Simulation summary

Formula  Case  Functional  Remark  Passivation reaction energy (negative if exothermic) exchanging atoms with O2 molecules and grey As (Fermi level at mid-gap of In0.5Ga0.5As) [eV]
As dangling bond (backed by one Al, one Ga and one In) with O in place of the As near the interface of Al2O3 on As-terminated In0.5Ga0.5As(001)  in the In0.5Ga0.5As layer, 0.8 Å from its lower arsenic-terminated (001) boundary with Al2O3 (interface 2)  HSE06  one site in one model; the defect moves or rebonds away from this site; not checked against measurements  -2.08